First-principles data

Calculations on Mg substituting for Ni in Ni2SiO4 (Fd-3m) (1 in 8) with r2SCAN meta-GGA yield a net spin moment of the cell of 14 μB and a largest spin moment on one atom of 1.682 μB.
Calculations on a neutral K vacancy (V_K) (site 2 of 2) in potassium scandium thallium bromide K₂ScTlBr₆ (No. 146) (cell size N_atoms = 30) with r²SCAN+D3(BJ)-ATM yield a net spin moment of the cell of 1 μB and a largest spin moment on one atom of 0.231 μB.
Calculations on Pd substituting for Nb in ferroelectric LiNbO3 (R3c) (1 in 8) with PBEsol+U yield a net spin moment of the cell of 0.999 μB and a largest spin moment on one atom of 0.248 μB.
Calculations on an In substitutional on Sn (In_Sn) (next to 3 Br and 3 I) in Sn₃Br₂I₄ (No. 164) (1 of 12 replaced) with r²SCAN+rVV10 (remark: doubtful: the moment doesn't fit the electron count, so bands are partly filled on this k-mesh) yield a net spin moment of the cell of 0.778 μB and a largest spin moment on one atom of 0.281 μB.
Calculations on a neutral Ga vacancy (V_Ga) (site 1 of 6) in Ga₆N₄PAs (No. 156) (cell size N_atoms = 36) with DFT-LDA (remark: doubtful: the moment doesn't fit the electron count, so bands are partly filled on this k-mesh) yield a net spin moment of the cell of 1.746 μB and a largest spin moment on one atom of 0.464 μB.
Calculations on a Mn substitutional on Zn (Mn_Zn) (site 1 of 2) in monoclinic ZnAs₂ (1 of 8 replaced) with r2SCAN meta-GGA yield a net spin moment of the cell of 5 μB and a largest spin moment on one atom of 4.217 μB.
With DFT-LDA, we obtain for a Nb substitutional on Cd (Nb_Cd) in zinc-blende CdTe (doped with 12.5% niobium) a net spin moment of the cell of 2.926 μB and a largest spin moment on one atom of 1.604 μB.
Calculations on Hg substituting for Al in Al2BiSbO8 (Cmmm) (1 in 4) with DFT-LDA (remark: doubtful) yield a net spin moment of the cell of 0.000 μB and a largest spin moment on one atom of 0.000 μB.
With DFT (PBEsol), we obtain for a Ga substitutional on Mn (Ga_Mn) (7-fold site) in manganese selenide MnSe (No. 25) (1 of 12 replaced) a net spin moment of the cell of 4 μB and a largest spin moment on one atom of 3.735 μB.
Calculations on a Ta substitutional on Sb (Ta_Sb) (site 2 of 2) in trigonal GeSb₄Te₇ (1 of 12 replaced) with DFT (PBEsol) yield a net spin moment of the cell of 1.957 μB and a largest spin moment on one atom of 1.603 μB.
With DFT (PBEsol), we obtain for a neutral Mn vacancy (V_Mn) in rubidium manganese hydride Rb₃MnH₅ (No. 140) (cell size N_atoms = 36) (remark: not the ground state) a net spin moment of the cell of 13 μB and a largest spin moment on one atom of 3.444 μB.
Calculations on a Bi substitutional on Se (Bi_Se) (site 1 of 3) in Ag₂MnSbSe₄ (No. 31) (doped with 6.25% bismuth) with HISS (remark: doubtful: the cells may be in different spin or electronic states, so their differences needn't come from the stated change) yield a net spin moment of the cell of 16.89 μB and a largest spin moment on one atom of 4.381 μB.
Calculations on Fe substituting for Pt (site 1 of 3) in Co4Pt5Zn (P4/mmm) (10% Fe) with DFT (PBEsol) (remark: doubtful: differences from other cells or methods may come from unequal k-meshes, smearings or other settings) yield a net spin moment of the cell of 19.82 μB.
Calculations on a neutral P vacancy (site 1 of 3) in Ga6N2P3As (P3m1) (36-atom cell) with DFT (PBEsol) (remark: doubtful) yield a net spin moment of the cell of 0.242 μB and a largest spin moment on one atom of 0.036 μB.
Calculations on As substituting for Se in Ba2RuO2Se2 (C2/m) (25% As) with optPBE-vdW yield a net spin moment of the cell of 3 μB and a largest spin moment on one atom of 1.341 μB.
With r²SCAN+rVV10, we obtain for a neutral Fe vacancy (V_Fe) in NaFeGe₂O₆ pyroxene (cell size N_atoms = 40) (remark: not the ground state) a net spin moment of the cell of 12 μB and a largest spin moment on one atom of 3.886 μB.